Computed values

- ferroelectric orthorhombic hafnium dioxide, Si<sub>Hf</sub>-C<sub>O</sub> complex, charge -1, spin 1/2, on the O site with 4 Hf at a mean 2.18 Å, about C1 symmetry, nucleus: O with 3 Hf at 2.03 to 2.10 Å, 2.48 Å from the atom with the most spin: PBEsol on HSE06 geometries (remark: this charge is never the stable one; the electron may be partly the host's own) isotropic ¹⁷O hyperfine coupling a -36.6 MHz, axial ¹⁷O hyperfine coupling b (A∥ = a + 2b) -11.2 MHz, quadrupole coupling eQVzz/h of ¹⁷O -1.00 MHz, net spin on the atom (in its Voronoi cell) 0.077 electrons
- monoclinic zirconium oxide (space group P2<sub>1</sub>/c), H<sub>i</sub>-Ca<sub>Zr</sub> complex, charge 0, spin 1/2, about C1 symmetry, nucleus: O with 3 Zr at 2.11 to 2.17 Å and 1 O at 2.30 Å, 2.3 Å from the atom with the most spin: HSE06 hybrid DFT (remark: this charge is never the stable one) isotropic ¹⁷O hyperfine coupling a -53.7 MHz, axial ¹⁷O hyperfine coupling b (A∥ = a + 2b) -51.5 MHz, quadrupole coupling eQVzz/h of ¹⁷O -4.95 MHz, field-gradient asymmetry η 0.25, net spin on the atom (in its Voronoi cell) 0.317 electrons, net s spin on the atom (in its PAW sphere) 0.009 electrons
- θ-Al2O3 (space group C2/m), vacancy of O next to a vacancy of O, charge +1, spin 1/2, on the O site with 3 Al at a mean 1.83 Å and the O site with 3 Al at a mean 1.79 Å, about C1 symmetry, nucleus: O with 3 Al at 1.76 to 1.88 Å, 1.78 Å from the atom with the most spin: r²SCAN on HSE06 geometries (remark: this charge is never the stable one; in a test radical the isotropic part was over 25% off the all-electron value) isotropic ¹⁷O hyperfine coupling a -14.7 MHz, axial ¹⁷O hyperfine coupling b (A∥ = a + 2b) -4.49 MHz